Calculated properties

Task: estimate the RPA+ on r2SCAN's orbitals result for chlorine hopping between interstitial positions in molybdenum disulfide (bulk 2H, q = -1) (remark: r2SCAN's barrier changed by -0.26 eV from the smaller supercell to the larger, so it may not be converged in the cell's size; r2SCAN's gap at that k-point is only 0.27 eV in one structure, and the RPA is unsure at small gaps; this method missed its lab check).
Answer: E$_m$ in the (0 0 1) plane 1.23 eV

Task: estimate the r2SCAN meta-GGA result for the BeZn$_3$O$_4$(100) surface (space group Pmn2$_1$) (terminated by ZnBeO$_2$ over O, from the bulk band edges).
Answer: E$_{vac}$ − E$_{CBM}$ 4.48 eV